With DFT-r2SCAN, we obtain for the 197Au Mössbauer spectrum of CaPdAuBi (F-43m) a quadrupole splitting ΔE_Q of Au of 0.00 mm/s.
With r2SCAN+rVV10, we obtain for C17H14S (P-1) an electron occupation of the 2p subshell per carbon atom of 3.1, an electron occupation of the 1s subshell per hydrogen atom of 0.7, an occupied H 1s band centre relative to the VBM of -5.80 eV, an electron occupation of the 3p subshell per sulfur atom of 3.9 and an occupied S 3p band centre relative to the VBM of -3.76 eV.